Relaxed structures from a DFT study of an ordered monolayer of the amine C8H19N (R-NH2 → RNH2*, R = octyl) on bare θ-TaN(0001), ending in Ta

They can include metastable forms, forms that only their symmetry keeps from distorting, and reference structures, such as a clean host or a free molecule. Many lattices were held, and may come from another functional. Learned potentials proposed many of the starting structures, and made any amorphous part.

A slab (16 C, 38 H, 17 N and 20 Ta atoms), relaxed in rev-vdW-DF2 with the first 15 atoms held:
91
Lattice="-7.6124 1.465 0 -2.5375 -4.395 0 0 0 42" pbc="T T F"
Ta -5.075 -2.93 1
Ta -7.612 -1.465 1
Ta -2.538 -1.465 1
Ta -5.075 0 1
Ta 0 0 1
N -6.767 -2.93 2.44
N -1.692 -2.93 2.44
N -4.229 -1.465 2.44
N -6.767 0 2.44
N -1.692 0 2.44
Ta -5.075 -2.93 3.88
Ta -7.612 -1.465 3.88
Ta -2.538 -1.465 3.88
Ta -5.075 0 3.88
Ta 0 0 3.88
N -6.768 -2.932 5.329
N -9.304 -1.468 5.329
N -4.231 -1.463 5.329
N -6.765 0.002 5.332
N -1.689 0 5.328
Ta -5.074 -2.931 6.778
Ta -7.612 -1.465 6.784
Ta -2.538 -1.464 6.777
Ta -5.078 0.002 6.79
Ta -7.609 1.464 6.79
N -6.772 -2.939 8.199
N -9.309 -1.476 8.199
N -4.236 -1.457 8.197
N -6.763 0.009 8.224
N -1.682 -0.003 8.201
Ta -5.085 -2.923 9.636
Ta -7.603 -1.456 9.639
Ta -2.534 -1.484 9.629
Ta -2.564 -4.384 9.759
Ta -5.048 -0.011 9.765
H -4.237 -0.933 12.044
H -1.262 -0.277 12.095
N -0.234 -0.177 12.104
N -4.773 -0.047 12.125
H -7.479 0.345 12.289
H -5.574 -3.329 12.383
H -5.653 -0.291 12.595
H -7.051 -2.451 12.73
H -8.911 -1.813 12.835
C -6.561 -3.428 12.887
H -2.94 -2.675 12.941
C -2.326 -3.582 13.1
C -3.849 0.664 14.37
C -2.401 -4.06 14.549
H -3.254 -0.263 14.492
H -6.927 0.842 14.649
H -4.706 -2.398 14.688
H -0.911 0.11 14.824
H -4.832 0.457 14.834
H -6.282 -1.646 14.935
C -5.711 -2.579 15.114
H -8.383 -1.336 15.199
H -2.364 -2.08 15.418
C -1.807 -3.033 15.513
C -5.604 -2.817 16.62
H -5.033 -3.749 16.804
H -6.614 -3.001 17.03
C -9.414 -2.003 16.977
H -3.933 -1.491 16.986
H -8.874 -2.966 17.071
H -5.512 -0.728 17.164
H -2.837 -3.675 17.308
C -4.954 -1.662 17.376
H -7.734 -0.781 17.581
H -1.691 -1.466 17.791
C -8.776 -0.969 17.905
C -4.893 -1.877 18.888
H -4.359 -2.824 19.105
H -3.179 -0.615 19.243
H -5.917 -2.015 19.283
C -8.785 -1.387 19.374
H -4.724 0.218 19.369
H -8.251 -2.352 19.477
C -4.209 -0.727 19.625
H -2.212 -3.055 19.695
H -7.135 -0.122 19.975
H -1.113 -0.887 20.282
C -8.155 -0.369 20.324
C -4.184 -0.902 21.142
H -3.701 -1.853 21.423
H -5.203 -0.913 21.558
H -3.629 -0.087 21.636
H -7.509 -1.807 21.831
C -8.101 -0.879 21.764
H -1.499 -2.571 22.142
H -7.648 -0.141 22.445

A slab (16 C, 38 H, 17 N and 20 Ta atoms), relaxed in rev-vdW-DF2 with the first 15 atoms held:
91
Lattice="-7.6124 1.465 0 -2.5375 -4.395 0 0 0 42" pbc="T T F"
Ta -5.075 -2.93 1
Ta -7.612 -1.465 1
Ta -2.538 -1.465 1
Ta -5.075 0 1
Ta 0 0 1
N -6.767 -2.93 2.44
N -1.692 -2.93 2.44
N -4.229 -1.465 2.44
N -6.767 0 2.44
N -1.692 0 2.44
Ta -5.075 -2.93 3.88
Ta -7.612 -1.465 3.88
Ta -2.538 -1.465 3.88
Ta -5.075 0 3.88
Ta 0 0 3.88
N -6.769 -2.932 5.329
N -9.304 -1.467 5.33
N -4.231 -1.462 5.329
N -6.765 0.002 5.333
N -1.688 0 5.328
Ta -5.074 -2.93 6.777
Ta -7.613 -1.465 6.785
Ta -2.539 -1.464 6.778
Ta -5.077 0.003 6.79
Ta -7.609 1.463 6.789
N -6.774 -2.938 8.203
N -1.697 -2.937 8.2
N -4.237 -1.458 8.2
N -6.761 0.007 8.224
N -1.68 -0.003 8.195
Ta -5.083 -2.936 9.624
Ta -7.61 -1.452 9.643
Ta -2.522 -1.474 9.635
Ta -2.561 -4.381 9.762
Ta -5.052 -0.017 9.761
H -5.382 -1.358 11.995
N -2.675 -4.199 12.124
H -3.583 -3.705 12.094
N -5.16 -0.35 12.085
H -3.136 -0.579 12.484
H -6.002 0.096 12.459
H -7.954 0.707 12.454
H -8.295 -2.223 12.592
H -1.868 -2.416 12.835
H -6.36 -3.448 13.037
C -9.313 -2.032 12.991
C -4.018 -0.142 12.993
H -4.271 -1.839 14.307
C -4.195 -0.736 14.388
C -9.401 -2.411 14.468
H -6.882 0.878 14.556
H -7.277 -2.179 14.808
H -2.085 -0.701 14.845
H -5.149 -0.396 14.835
H -2.746 -3.524 14.897
H -5.494 -3.647 15.348
C -8.227 -1.877 15.292
H -8.235 -0.771 15.277
C -3.032 -0.356 15.304
C -8.236 -2.367 16.74
H -3.176 -2.012 16.694
C -3.138 -0.906 16.726
H -5.708 0.921 16.745
H -6.105 -2.175 17.064
H -9.178 -2.056 17.23
H -1.024 -0.763 17.163
H -4.097 -0.585 17.174
C -7.047 -1.871 17.562
H -7.039 -0.765 17.569
C -1.983 -0.457 17.623
H -4.498 -3.745 17.655
H -7.05 -3.492 18.993
C -7.047 -2.386 19.002
H -2.082 -2.108 19.019
C -2.059 -1.001 19.049
H -4.921 -2.192 19.313
H -7.989 -2.087 19.5
H -3.016 -0.695 19.51
H -7.558 0.628 19.468
C -5.855 -1.893 19.823
H -5.852 -0.787 19.834
C -0.902 -0.546 19.94
H -3.429 -3.837 19.988
H -5.889 -3.518 21.278
C -5.851 -2.417 21.259
H -8.618 -0.755 21.336
C -0.976 -1.118 21.355
H -4.945 -2.104 21.803
H -6.722 -2.047 21.821
H -1.883 -0.775 21.877
H -7.721 0.649 21.963

A slab (16 C, 38 H, 17 N and 20 Ta atoms), relaxed in rev-vdW-DF2 with the first 15 atoms held:
91
Lattice="-7.6124 1.465 0 -2.5375 -4.395 0 0 0 42" pbc="T T F"
Ta -5.075 -2.93 1
Ta -7.612 -1.465 1
Ta -2.538 -1.465 1
Ta -5.075 0 1
Ta 0 0 1
N -6.767 -2.93 2.44
N -1.692 -2.93 2.44
N -4.229 -1.465 2.44
N -6.767 0 2.44
N -1.692 0 2.44
Ta -5.075 -2.93 3.88
Ta -7.612 -1.465 3.88
Ta -2.538 -1.465 3.88
Ta -5.075 0 3.88
Ta 0 0 3.88
N -6.768 -2.932 5.33
N -1.693 -2.932 5.33
N -4.23 -1.463 5.33
N -6.766 0.003 5.333
N -1.689 0 5.33
Ta -5.074 -2.929 6.779
Ta -7.612 -1.466 6.783
Ta -2.538 -1.464 6.779
Ta -5.078 0.002 6.789
Ta -7.61 1.464 6.79
N -6.772 -2.94 8.2
N -9.308 -1.475 8.196
N -4.235 -1.456 8.203
N -6.76 0.006 8.223
N -1.681 0.001 8.2
Ta -5.086 -2.94 9.636
Ta -7.617 -1.453 9.634
Ta -2.527 -1.466 9.637
Ta -2.553 -4.375 9.768
Ta -5.063 -0.024 9.753
N -2.601 -4.202 12.136
H -3.967 -0.357 12.139
N -4.995 -0.238 12.132
H -5.379 -2.276 12.179
H -1.097 0.122 12.151
H -2.709 -2.157 12.438
H -8.702 -1.346 12.537
H -6.774 -1.257 12.457
H -7.312 0.788 12.538
H -5.203 0.661 12.58
C -5.708 -1.375 12.741
C -2.128 -3.005 12.86
C -5.581 -1.634 14.242
C -2.245 -3.045 14.384
H -6.293 -2.452 14.476
H -4.585 -2.033 14.482
H -2.822 -0.955 14.573
H -3.219 -3.488 14.665
H -9.086 -2.245 14.809
H -1.11 -1.255 14.846
H -6.789 0.07 14.763
C -2.114 -1.667 15.042
C -5.887 -0.442 15.141
H -5.064 0.298 15.075
C -2.369 -1.731 16.549
C -6.115 -0.822 16.604
H -3.304 -2.297 16.723
H -6.991 -1.497 16.661
H -3.286 0.219 16.75
H -1.57 -2.323 17.034
H -5.256 -1.41 16.976
H -1.557 0.2 17.11
H -7.175 0.994 17.107
C -2.491 -0.376 17.242
C -6.345 0.386 17.514
H -5.451 1.038 17.485
C -2.802 -0.508 18.735
H -6.318 -2.995 18.943
H -3.726 -1.104 18.856
H -7.56 -0.632 18.981
C -6.658 0.011 18.962
H -2.002 -1.092 19.228
H -4.597 -2.963 19.327
C -5.517 -3.565 19.448
H -5.84 -0.611 19.37
H -2.596 -4.003 19.458
H -8.501 -2.566 19.905
C -6.88 1.212 19.882
C -5.843 -3.707 20.933
H -4.206 0.071 21.083
H -8.174 0.186 21.308
C -7.255 0.796 21.305
H -6.028 -2.728 21.405
H -2.48 0.205 21.479
H -6.458 0.189 21.765
H -9.965 -2.728 21.956

A slab (8 C, 19 H, 10 N and 12 Ta atoms), relaxed in rev-vdW-DF2 with the first 9 atoms held:
49
Lattice="2.5375 4.395 0 -5.0749 0 0 0 0 42" pbc="T T F"
Ta 0 0 1
Ta -2.538 1.465 1
Ta 0 2.93 1
N -1.692 0 2.44
N 0.846 1.465 2.44
N -1.692 2.93 2.44
Ta 0 0 3.88
Ta -2.538 1.465 3.88
Ta 0 2.93 3.88
N -1.693 0.002 5.33
N -4.227 1.465 5.33
N -1.693 2.928 5.33
Ta -2.538 1.466 6.787
Ta 0 2.93 6.782
Ta 2.537 4.394 6.782
N -1.697 0.009 8.202
N -4.22 1.464 8.205
N -1.696 2.922 8.204
Ta 0.002 0.005 9.642
Ta -0.003 2.935 9.641
Ta -2.544 1.469 9.766
N -2.408 1.491 12.091
H -1.385 1.383 12.176
H -2.837 0.599 12.376
H -2.598 3.545 12.361
C -2.884 2.623 12.909
H 1.085 2.6 12.9
H -1.21 2.62 14.267
C -2.316 2.678 14.324
H 0.1 0.437 14.381
H -2.641 1.801 14.916
C -2.714 3.975 15.03
H 1.258 4.019 15.129
H -0.966 4.102 16.296
H 0.373 1.925 16.387
C -2.068 4.161 16.402
C 0.097 1.092 17.063
H -2.352 3.321 17.064
H -1.005 1.149 17.173
H -3.221 1.247 18.32
C 0.752 1.31 18.426
H 0.669 3.469 18.382
H -4.607 0.487 19.11
C 0.383 2.648 19.066
H -0.717 2.71 19.164
H -2.941 2.813 20.358
C 1.034 2.86 20.432
H 0.768 3.839 20.863
H 0.718 2.082 21.146

A slab (8 C, 19 H, 10 N and 12 Ta atoms), relaxed in rev-vdW-DF2 with the first 9 atoms held:
49
Lattice="2.5375 4.395 0 -5.0749 0 0 0 0 42" pbc="T T F"
Ta 0 0 1
Ta -2.538 1.465 1
Ta 0 2.93 1
N -1.692 0 2.44
N 0.846 1.465 2.44
N -1.692 2.93 2.44
Ta 0 0 3.88
Ta -2.538 1.465 3.88
Ta 0 2.93 3.88
N -1.689 0 5.33
N 0.845 1.463 5.329
N -1.693 2.932 5.33
Ta 0 0 6.787
Ta -2.537 1.465 6.782
Ta 0 2.929 6.782
N -4.233 1.457 8.205
N -1.697 2.939 8.202
N 0.855 4.394 8.203
Ta -2.544 1.464 9.642
Ta -0.004 2.934 9.64
Ta 0.001 0.007 9.766
N 2.45 4.289 12.09
H -3.039 3.347 12.172
H -1.779 1.077 12.355
H -1.639 4.219 12.38
C -0.839 0.866 12.908
H -0.269 1.816 12.905
C -1.176 0.396 14.319
H 0.861 3.803 14.254
H -2.985 1.57 14.373
H -0.256 0.238 14.915
C -2.106 1.385 15.024
H -1.596 2.365 15.124
H -0.551 4.329 16.289
C -2.59 0.918 16.395
H 0.663 2.08 16.381
H -1.72 0.744 17.058
C -3.551 1.903 17.057
H -3.051 2.886 17.166
H -4.567 0.463 18.316
C -4.068 1.447 18.422
H -0.817 2.605 18.376
H -3.213 1.28 19.104
C 0.036 2.44 19.06
H 0.537 3.421 19.159
H -0.991 1.013 20.353
C -0.477 1.986 20.426
H -1.189 2.71 20.854
H 0.352 1.868 21.142

A slab (8 C, 19 H, 10 N and 12 Ta atoms), relaxed in rev-vdW-DF2 with the first 9 atoms held:
49
Lattice="2.5375 4.395 0 -5.0749 0 0 0 0 42" pbc="T T F"
Ta 0 0 1
Ta -2.538 1.465 1
Ta 0 2.93 1
N -1.692 0 2.44
N 0.846 1.465 2.44
N -1.692 2.93 2.44
Ta 0 0 3.88
Ta -2.538 1.465 3.88
Ta 0 2.93 3.88
N -1.693 0.002 5.33
N -4.227 1.465 5.33
N -1.693 2.928 5.33
Ta 0 0 6.782
Ta -2.537 1.465 6.788
Ta 0 2.93 6.782
N -1.695 0.008 8.203
N -4.219 1.463 8.204
N -1.698 2.922 8.202
Ta 0.004 2.925 9.636
Ta -2.538 4.392 9.642
Ta -2.541 1.482 9.772
H -2.63 0.232 12.076
N -2.49 1.255 12.093
H -1.496 1.404 12.317
H 0.719 2.029 12.628
H 2.245 3.947 12.836
C -3.368 1.875 13.11
C -2.85 3.198 13.653
H -3.506 1.174 13.953
H -1.802 3.081 13.994
H 0.306 3.757 14.482
H -0.793 1.388 14.792
C 1.354 3.65 14.828
C -0.747 0.549 15.509
H 1.335 2.842 15.585
H -4.76 0.464 15.809
H -2.656 0.929 16.457
C -1.588 0.874 16.744
H -1.311 3.021 16.739
C -1.187 2.172 17.439
H -1.514 0.036 17.462
H -0.106 2.139 17.68
H -3.057 2.467 18.48
H -4.255 0.216 18.73
C -1.977 2.445 18.719
H -1.839 1.6 19.418
C -1.576 3.75 19.404
H -0.513 3.732 19.696
H -2.169 3.933 20.314

A slab (16 C, 38 H, 23 N and 28 Ta atoms), relaxed in rev-vdW-DF2 with the first 21 atoms held:
105
Lattice="-10.1499 2.93 0 -2.5375 -4.395 0 0 0 42" pbc="T T F"
Ta -5.075 -2.93 1
Ta -7.612 -1.465 1
Ta -2.538 -1.465 1
Ta -10.15 0 1
Ta -5.075 0 1
Ta 0 0 1
Ta -7.612 1.465 1
N -6.767 -2.93 2.44
N -1.692 -2.93 2.44
N -9.304 -1.465 2.44
N -4.229 -1.465 2.44
N -6.767 0 2.44
N -1.692 0 2.44
N -9.304 1.465 2.44
Ta -5.075 -2.93 3.88
Ta -7.612 -1.465 3.88
Ta -2.538 -1.465 3.88
Ta -10.15 0 3.88
Ta -5.075 0 3.88
Ta 0 0 3.88
Ta -7.612 1.465 3.88
N -6.769 -2.928 5.33
N -1.692 -2.933 5.331
N -9.302 -1.465 5.331
N -4.229 -1.465 5.327
N -6.768 -0.002 5.331
N -1.689 -0.001 5.33
N -9.305 1.467 5.331
Ta -5.074 -2.929 6.777
Ta -7.613 -1.464 6.789
Ta -2.535 -1.467 6.78
Ta -10.15 0 6.785
Ta -5.079 0.001 6.782
Ta 0 -0.001 6.791
Ta -7.612 1.465 6.785
N -6.773 -2.922 8.205
N -9.294 -1.464 8.208
N -4.229 -1.464 8.186
N -11.845 -0.011 8.209
N -6.77 -0.009 8.21
N -1.687 0.002 8.203
N -9.312 1.472 8.209
Ta -5.087 -2.944 9.64
Ta -2.563 -1.445 9.646
Ta -10.163 0.003 9.649
Ta -7.615 1.469 9.644
Ta -5.049 -0.004 9.656
Ta -7.605 -1.468 9.768
Ta -10.136 2.921 9.774
N -2.835 -4.225 12.086
H -2.97 -3.202 12.123
N -7.683 -1.429 12.085
H -7.904 -0.427 12.18
H -1.231 -0.24 12.238
H -8.553 -1.938 12.296
H -5.633 -1.693 12.504
H -4.132 0.456 12.634
H -11.018 -1.717 12.687
H -9.809 0.556 12.789
C -6.601 -1.821 13.028
C -9.493 2.657 13.135
C -4.227 1.138 13.504
C -9.82 1.261 13.644
H -6.603 -1.139 13.899
H -5.252 1 13.908
H -12.043 -1.024 13.981
H -10.855 1.248 14.041
H -4.72 -3.486 14.183
H -3.198 -1.373 14.289
H -7.812 0.833 14.328
H -9.087 -1.32 14.559
C -3.207 0.774 14.582
C -8.843 0.827 14.737
C -3.369 -0.649 15.113
C -9.138 -0.543 15.345
H -5.833 -2.909 15.426
H -4.42 -0.801 15.43
H -8.841 1.586 15.545
H -10.18 -0.563 15.719
H -2.445 -3.116 16.049
H -1.388 -0.823 15.981
H -7.137 -0.816 16.124
C -2.443 -0.964 16.288
H -5.777 1.344 16.251
C -8.182 -0.902 16.484
C -2.627 -2.372 16.851
H -3.684 -2.512 17.15
C -8.399 -2.3 17.062
H -2.619 -0.226 17.094
H -8.28 -0.152 17.293
H -9.433 -2.384 17.447
H -10.815 0.396 17.748
H -6.381 -2.564 17.788
H -9.341 2.478 17.805
C -1.721 -2.679 18.043
H -5.019 -0.424 17.967
C -7.413 -2.651 18.177
C -12.066 -1.163 18.587
H -1.916 -1.942 18.844
C -5.094 0.346 18.753
H -2.95 -4.24 18.942
H -7.495 -1.9 18.984
H -6.095 0.258 19.205
H -11.388 -1.376 19.429
H -4.353 0.106 19.531

A slab (16 C, 38 H, 23 N and 28 Ta atoms), relaxed in rev-vdW-DF2 with the first 21 atoms held:
105
Lattice="-5.0749 5.86 0 -7.6124 -1.465 0 0 0 42" pbc="T T F"
Ta -5.075 0 1
Ta 0 0 1
Ta -7.612 1.465 1
Ta -2.538 1.465 1
Ta -10.15 2.93 1
Ta -5.075 2.93 1
Ta -7.612 4.395 1
N -6.767 0 2.44
N -1.692 0 2.44
N -9.304 1.465 2.44
N -4.229 1.465 2.44
N -6.767 2.93 2.44
N -9.304 4.395 2.44
N -4.229 4.395 2.44
Ta -5.075 0 3.88
Ta 0 0 3.88
Ta -7.612 1.465 3.88
Ta -2.538 1.465 3.88
Ta -10.15 2.93 3.88
Ta -5.075 2.93 3.88
Ta -7.612 4.395 3.88
N -6.767 0.001 5.327
N -1.693 -0.003 5.33
N -9.303 1.466 5.327
N -4.231 1.468 5.33
N -6.765 2.932 5.335
N -9.301 4.394 5.33
N -4.232 4.392 5.331
Ta -5.073 0.001 6.777
Ta -7.61 1.468 6.783
Ta -2.54 1.464 6.778
Ta -10.15 2.929 6.78
Ta -5.077 2.932 6.797
Ta -7.61 4.393 6.794
Ta -5.078 5.855 6.781
N -6.766 -0.001 8.183
N -1.695 -0.01 8.204
N -9.304 1.467 8.188
N -4.235 1.473 8.204
N -6.758 2.937 8.236
N -9.292 4.394 8.201
N -4.234 4.386 8.214
Ta -7.58 -1.433 9.648
Ta -5.086 -0.013 9.645
Ta -2.517 1.476 9.634
Ta -10.149 2.949 9.65
Ta -7.63 1.442 9.664
Ta -5.085 2.892 9.769
Ta -7.631 4.409 9.766
H -3.893 2.496 11.942
N -7.421 4.592 12.077
H -6.614 5.232 12.113
N -4.791 2.974 12.158
H -4.511 3.955 12.305
H -3.949 0.032 12.361
H -7.113 3.672 12.407
H -6.079 0.534 12.582
H -9.41 3.18 12.631
H -7.364 1.664 12.936
C -8.509 5.112 12.949
C -6.392 1.293 13.322
H -10.505 4.372 13.301
C -5.356 2.412 13.425
C -9.469 4.003 13.374
H -2.993 -0.262 13.844
H -4.518 2.042 14.042
H -5.792 3.252 13.995
H -7.39 -1.241 14.111
H -10.045 1.509 14.431
H -8.606 -0.055 14.592
C -6.562 0.673 14.713
C -7.601 -0.44 14.849
C -9.223 3.466 14.784
H -8.183 3.101 14.886
H -3.619 4.179 14.937
H -5.579 0.28 15.039
C -10.204 2.352 15.132
H -6.808 1.472 15.442
H -9.325 4.293 15.515
H -5.789 4.322 15.798
H -3.266 1.328 16.167
H -7.063 5.462 16.238
C -7.602 -1.02 16.267
H -11.652 4.506 16.517
C -6.034 5.148 16.495
C -10.124 1.847 16.571
H -4.515 2.494 16.596
H -9.094 1.514 16.793
C -3.489 2.171 16.852
H -7.83 -0.21 16.988
H -10.325 2.685 17.266
H -6.65 2.578 17.477
H -4.135 -0.354 17.84
H -7.976 3.673 17.916
C -6.005 4.613 17.929
C -6.929 3.414 18.14
H -4.968 4.336 18.189
H -5.438 0.742 18.341
C -3.46 1.668 18.294
C -4.386 0.473 18.525
H -2.423 1.396 18.56
H -6.283 5.423 18.626
H -3.739 2.493 18.975
H -6.89 3.046 19.177
H -4.312 0.089 19.554

A slab (16 C, 38 H, 23 N and 28 Ta atoms), relaxed in rev-vdW-DF2 with the first 21 atoms held:
105
Lattice="-10.1499 2.93 0 -2.5375 -4.395 0 0 0 42" pbc="T T F"
Ta -5.075 -2.93 1
Ta -7.612 -1.465 1
Ta -2.538 -1.465 1
Ta -10.15 0 1
Ta -5.075 0 1
Ta 0 0 1
Ta -7.612 1.465 1
N -6.767 -2.93 2.44
N -1.692 -2.93 2.44
N -9.304 -1.465 2.44
N -4.229 -1.465 2.44
N -6.767 0 2.44
N -1.692 0 2.44
N -9.304 1.465 2.44
Ta -5.075 -2.93 3.88
Ta -7.612 -1.465 3.88
Ta -2.538 -1.465 3.88
Ta -10.15 0 3.88
Ta -5.075 0 3.88
Ta 0 0 3.88
Ta -7.612 1.465 3.88
N -6.768 -2.932 5.331
N -1.693 -2.932 5.33
N -9.304 -1.466 5.327
N -4.231 -1.463 5.33
N -6.764 -0.001 5.331
N -1.69 0 5.33
N -9.306 1.466 5.33
Ta -5.075 -2.929 6.784
Ta -7.61 -1.467 6.782
Ta -2.537 -1.465 6.783
Ta -10.152 0 6.781
Ta -5.075 0 6.791
Ta 0 -0.001 6.788
Ta -7.611 1.466 6.78
N -6.772 -2.938 8.21
N -1.697 -2.939 8.204
N -9.305 -1.467 8.191
N -4.235 -1.457 8.207
N -6.758 0 8.207
N -1.68 0 8.204
N -9.307 1.473 8.204
Ta -5.073 -2.924 9.643
Ta -2.528 -1.471 9.639
Ta -10.127 -0.002 9.647
Ta -7.623 1.45 9.649
Ta -7.627 -1.446 9.655
Ta -5.076 0.005 9.775
Ta -0.02 -0.009 9.767
N -12.46 -1.358 12.073
H -11.439 -1.189 12.069
N -4.955 -0.026 12.102
H -3.947 -0.222 12.162
H -2.75 -3.387 12.304
H -7.772 -2.365 12.435
H -5.429 -0.9 12.367
H -2.163 -1.225 12.553
H -7.418 0.69 12.71
H -9.96 1.029 12.66
C -5.327 1.091 13.014
C -10.258 2.008 13.084
C -1.581 -0.929 13.454
C -6.742 0.942 13.554
H -1.911 0.098 13.711
H -4.606 1.135 13.855
H -7.073 1.927 13.934
H -9.656 2.176 13.999
H -3.975 -2.178 14.223
H -6.584 -1.097 14.308
H -11.693 0.033 14.347
H -8.999 -0.421 14.441
C -1.861 -1.872 14.62
C -6.876 -0.094 14.674
C -3.32 -1.893 15.072
C -8.29 -0.156 15.249
H -3.631 -0.87 15.359
H -1.224 -1.591 15.482
H -6.161 0.149 15.484
H -8.584 0.857 15.587
H -3.248 -3.868 15.945
H -5.671 -3.155 15.957
H -8.184 -2.151 16.09
C -3.546 -2.845 16.246
H -10.591 -1.405 16.19
C -8.456 -1.129 16.415
C -4.979 -2.866 16.773
C -9.873 -1.131 16.989
H -2.862 -2.568 17.07
H -5.277 -1.844 17.071
H -7.737 -0.868 17.217
H -10.143 -0.1 17.292
H -2.332 -0.441 17.653
H -4.777 0.309 17.72
H -7.267 1.295 17.878
C -2.624 0.581 17.959
H -9.684 2.094 17.968
C -10.062 -2.068 18.181
C -4.05 0.57 18.508
C -8.946 2.363 18.742
H -4.458 -3.527 18.762
H -6.87 -2.832 18.896
H -9.342 -1.796 18.974
H -11.74 -1.022 19.102
H -4.167 -0.157 19.327
H -9.071 1.664 19.584
